DFT results

According to CAM-B3LYP+SOC, KLaTi<sub>2</sub>O<sub>6</sub> (C2/m, #12) has a calculated band gap of 8.24 eV.

At the optB88-vdW level, Be<sub>2</sub>Zn<sub>2</sub>TeSe<sub>3</sub> (Pm, #6) ((100) biaxial strain, ε = +2%) shows a calculated band gap of 1.24 eV.

At the LDA (VWN) level, SrInSiH (P3m1, #156) shows a calculated band gap of 0.43 eV.

At the HSE06 level, HfNiBi (F-43m) (-3% biaxial strain in the (110) plane) shows a calculated band gap of 0.00 eV.

According to GW (G₀W₀@r2SCAN), delafossite YCuO2 (R-3m) has a calculated band gap of 3.66 eV. When YCuO2 (phase not stated) is measured, the optical gap is 3.5 eV.

At the revM06 level, MgCdO<sub>2</sub> (R-3m, #166) shows a calculated band gap of 4.93 eV.

At the HSE06+D3 level, chlorine azide (Cmc2<sub>1</sub>, #36) (pressurized to 4 GPa) shows a calculated band gap of 3.54 eV.

According to HSE06, CdBe<sub>4</sub>SSe<sub>4</sub> (I-4m2, #119) has a calculated band gap of 3.21 eV.

According to WC, Ni<sub>9</sub>InSb<sub>2</sub> (P-3m1, #164) has a calculated band gap of 0.00 eV.

According to MS1, ScSbTi<sub>4</sub>O<sub>11</sub> (Cm, #8) has a calculated band gap of 2.07 eV.

At the HSE06 level, CdHgZn<sub>6</sub>Se<sub>8</sub> (P3m1, #156) shows a calculated band gap of 1.25 eV.

According to HSE06, BaSrCa2O4 (P4/mmm) has a calculated band gap of 3.87 eV.